Calculated properties

Crystal & Symmetry & System & Functional & Surface energy γ [J/m^2] \\
\hline
(11-20) TaPbSe2 surface & P-6m2, hexagonal & thickness t = 7.0 Å & SevenNet-0 (machine-learned potential) & 0.54 \\